First-principles data

compound; space group; case; functional; energy of formation ΔE_f at the BEEF-vdW level [eV atom⁻¹]; BEEF-vdW ensemble standard deviation of the formation energy [eV atom⁻¹]; spread of ΔE = E − E(competing-phase mixture) [meV/atom]; share of ensemble functionals that energetically favor it over the mixture of competing phases [%]
BiCuBa; P63/mmc; compare: mixture; BEEF-vdW; -0.587; 0.130; 52; 40